Calculated properties

ordered Hf₀.₅Zr₀.₅O₂ in Pc, No. 7, V(O)–Y(Zr), on the O sublattice with 1 Hf and 2 Zr neighbours, average bond length 2.11 Å, total magnetization 1 μB for q = 0 and 0 μB for q = -1, in a metastable structure at q = -1
functional: r²SCAN
remark: the pair isn't bound at some charges; such values missed their lab check
energy released on relaxing charge state 0 from the equilibrium geometry of charge state -1 to its own: 0.83 eV
electron–phonon coupling strength (Huang–Rhys factor) in charge state 0, from the geometry of charge state -1: 21
effective vibrational energy ħΩ of the charge 0 state along the 0/-1 configuration coordinate: 31 meV
energy released on relaxing charge state -1 from the equilibrium geometry of charge state 0 to its own: 0.77 eV
electron–phonon coupling strength (Huang–Rhys factor) in charge state -1, from the geometry of charge state 0: 20
effective vibrational energy ħΩ of the charge -1 state along the 0/-1 configuration coordinate: 30 meV

rutile (titanium dioxide), Mn(Ti), net spin moment: 4 μB for charge -1, 5 μB for charge -2
functional: HSE
remark: depends on the cell's size; such values missed their lab check
energy released on relaxing charge state -1 from the equilibrium geometry of charge state -2 to its own: 1.30 eV
electron–phonon coupling strength (Huang–Rhys factor) in charge state -1, from the geometry of charge state -2: 32
effective vibrational energy ħΩ of the charge -1 state along the -1/-2 configuration coordinate: 36 meV
energy released on relaxing charge state -2 from the equilibrium geometry of charge state -1 to its own: 1.22 eV
electron–phonon coupling strength (Huang–Rhys factor) in charge state -2, from the geometry of charge state -1: 32
effective vibrational energy ħΩ of the charge -2 state along the -1/-2 configuration coordinate: 33 meV

4H-SiC in P63mc, S on C's site next to a vacancy of Si, on the hexagonal site of C and the quasi-cubic site of Si, net spin 1 μB at charge -1 and 0 μB at charge -2
functional: DD-r2SCAN
remark: such values missed their lab check
energy released on relaxing charge state -1 from the equilibrium geometry of charge state -2 to its own: 0.41 eV
electron–phonon coupling strength (Huang–Rhys factor) in charge state -1, from the geometry of charge state -2: 5.7
effective vibrational energy ħΩ of the charge -1 state along the -1/-2 configuration coordinate: 64 meV
energy released on relaxing charge state -2 from the equilibrium geometry of charge state -1 to its own: 0.43 eV
electron–phonon coupling strength (Huang–Rhys factor) in charge state -2, from the geometry of charge state -1: 5.8
effective vibrational energy ħΩ of the charge -2 state along the -1/-2 configuration coordinate: 68 meV

gallium arsenide, F(As), net spin moment: 0 μB for charge +2, 1 μB for charge +1
functional: r²SCAN
remark: one charge is never the lowest (negative U); such values missed their lab check
energy released on relaxing charge state +2 from the equilibrium geometry of charge state +1 to its own: 0.49 eV
electron–phonon coupling strength (Huang–Rhys factor) in charge state +2, from the geometry of charge state +1: 37
effective vibrational energy ħΩ of the charge +2 state along the +2/+1 configuration coordinate: 13 meV
energy released on relaxing charge state +1 from the equilibrium geometry of charge state +2 to its own: 0.33 eV
electron–phonon coupling strength (Huang–Rhys factor) in charge state +1, from the geometry of charge state +2: 26
effective vibrational energy ħΩ of the charge +1 state along the +2/+1 configuration coordinate: 12 meV

diamond cubic Si in Fd-3m, Ge on Si's site next to S on Si's site, net spin 0 μB at charge +2 and 1 μB at charge +1
functional: HISS
remark: such values missed their lab check
energy released on relaxing charge state +2 from the equilibrium geometry of charge state +1 to its own: 0.24 eV
electron–phonon coupling strength (Huang–Rhys factor) in charge state +2, from the geometry of charge state +1: 11
effective vibrational energy ħΩ of the charge +2 state along the +2/+1 configuration coordinate: 22 meV
energy released on relaxing charge state +1 from the equilibrium geometry of charge state +2 to its own: 0.17 eV
electron–phonon coupling strength (Huang–Rhys factor) in charge state +1, from the geometry of charge state +2: 8.4
effective vibrational energy ħΩ of the charge +1 state along the +2/+1 configuration coordinate: 20 meV

rutile germanium dioxide in P4₂/mnm, No. 136, Os(Ge), net spin moment: 3 μB for charge +1, 2 μB for charge 0
functional: DD-r2SCAN
remark: the spin is unsure; such values missed their lab check
energy released on relaxing charge state +1 from the equilibrium geometry of charge state 0 to its own: 0.75 eV
electron–phonon coupling strength (Huang–Rhys factor) in charge state +1, from the geometry of charge state 0: 11
effective vibrational energy ħΩ of the charge +1 state along the +1/0 configuration coordinate: 61 meV
energy released on relaxing charge state 0 from the equilibrium geometry of charge state +1 to its own: 0.76 eV
electron–phonon coupling strength (Huang–Rhys factor) in charge state 0, from the geometry of charge state +1: 11
effective vibrational energy ħΩ of the charge 0 state along the +1/0 configuration coordinate: 61 meV

monoclinic IGZO in P2/m, No. 10, Zn(Ga)–N(O), ordered-cation cell, O site, neighbours 2 Ga + 2 Zn, d_avg = 1.99 Å, M = 2 μB (q = 0), M = 1 μB (q = -1), metastable at q = -1
functional: r²SCAN
remark: one charge is never the lowest (negative U); the pair isn't bound at some charges; such values missed their lab check
energy released on relaxing charge state 0 from the equilibrium geometry of charge state -1 to its own: 0.52 eV
electron–phonon coupling strength (Huang–Rhys factor) in charge state 0, from the geometry of charge state -1: 12
effective vibrational energy ħΩ of the charge 0 state along the 0/-1 configuration coordinate: 30 meV
energy released on relaxing charge state -1 from the equilibrium geometry of charge state 0 to its own: 0.60 eV
electron–phonon coupling strength (Huang–Rhys factor) in charge state -1, from the geometry of charge state 0: 14
effective vibrational energy ħΩ of the charge -1 state along the 0/-1 configuration coordinate: 32 meV

gallium phosphide, As(Ga), net spin moment: 0 μB for charge 0, 1 μB for charge -1
functional: HISS
remark: from an extrapolated curve; such values missed their lab check
energy released on relaxing charge state -1 from the equilibrium geometry of charge state 0 to its own: 0.47 eV
electron–phonon coupling strength (Huang–Rhys factor) in charge state -1, from the geometry of charge state 0: 40

cubic diamond (carbon), N(C), net spin moment: 1 μB for charge 0, 0 μB for charge -1
functional: r²SCAN
remark: such values missed their lab check
energy released on relaxing charge state 0 from the equilibrium geometry of charge state -1 to its own: 0.27 eV
electron–phonon coupling strength (Huang–Rhys factor) in charge state 0, from the geometry of charge state -1: 3.0
effective vibrational energy ħΩ of the charge 0 state along the 0/-1 configuration coordinate: 90 meV
energy released on relaxing charge state -1 from the equilibrium geometry of charge state 0 to its own: 0.26 eV
electron–phonon coupling strength (Huang–Rhys factor) in charge state -1, from the geometry of charge state 0: 3.0
effective vibrational energy ħΩ of the charge -1 state along the 0/-1 configuration coordinate: 89 meV

zinc-blende boron nitride, N(B), M_tot = 1 μ_B at q = -1, M_tot = 0 μ_B at q = -2, metastable state at q = -1
functional: DD-r2SCAN
remark: such values missed their lab check
energy released on relaxing charge state -1 from the equilibrium geometry of charge state -2 to its own: 0.77 eV
electron–phonon coupling strength (Huang–Rhys factor) in charge state -1, from the geometry of charge state -2: 9.1
effective vibrational energy ħΩ of the charge -1 state along the -1/-2 configuration coordinate: 76 meV
energy released on relaxing charge state -2 from the equilibrium geometry of charge state -1 to its own: 0.95 eV
electron–phonon coupling strength (Huang–Rhys factor) in charge state -2, from the geometry of charge state -1: 10
effective vibrational energy ħΩ of the charge -2 state along the -1/-2 configuration coordinate: 85 meV

beta-Ga2O3 in C2/m, N on O's site next to a vacancy of Ga, on the Ga site with 4 O neighbours at a mean 1.84 Å and the O site with 3 Ga neighbours at a mean 1.87 Å, net spin 1 μB at charge +1 and 2 μB at charge 0, in a metastable form at charge +1
functional: HSE
remark: it has rearranged away from the named sites; the same atoms are lower as another defect; one charge is never the lowest (negative U); such values missed their lab check
energy released on relaxing charge state +1 from the equilibrium geometry of charge state 0 to its own: 2.28 eV

alpha-alumina, V(O)–V(O), net spin moment: 0 μB for charge 0, 1 μB for charge -1
functional: HISS
remark: such values missed their lab check
energy released on relaxing charge state 0 from the equilibrium geometry of charge state -1 to its own: 1.38 eV
electron–phonon coupling strength (Huang–Rhys factor) in charge state 0, from the geometry of charge state -1: 30
effective vibrational energy ħΩ of the charge 0 state along the 0/-1 configuration coordinate: 38 meV
energy released on relaxing charge state -1 from the equilibrium geometry of charge state 0 to its own: 1.18 eV
electron–phonon coupling strength (Huang–Rhys factor) in charge state -1, from the geometry of charge state 0: 28
effective vibrational energy ħΩ of the charge -1 state along the 0/-1 configuration coordinate: 33 meV